Formula & System & Theory & Remark & ΔE(quintet → singlet) excluding zero-point energy [eV] \\
\hline
gaseous TaI & name: tantalum monoiodide & B2GP-PLYP-D3(BJ)//ωB97X-D3(BJ) & the singlet is spin-contaminated, so the true gap may differ much; a ground state's spin is unsure & 0.25 \\
gaseous MoCl2(CO) & name: carbonyldichloromolybdenum & ωB97M-V//ωB97X-D3(BJ) & the singlet is spin-contaminated, so the true gap may differ much; a ground state's spin is unsure & 0.30 \\
gaseous RuCl2(OH)⁻ & quintet, anion of: dichloro(hydroxo)ruthenium & ωB97M-V//ωB97X-D3(BJ) & the singlet is spin-contaminated, so the true gap may differ much & 0.47 \\
gaseous MoF3⁻ & quintet, anion of: molybdenum trifluoride & PBE0-D3(BJ)//ωB97X-D3(BJ) & the singlet is spin-contaminated, so the true gap may differ much; a ground state's spin is unsure & 0.61 \\